Computed values

At the SCAN level, tetragonal AlS (I4/mcm) (at a pressure of 2 GPa) (remark: doubtful) shows a density of states within about 0.2 eV of the Fermi level of 0.057 states/eV per atom.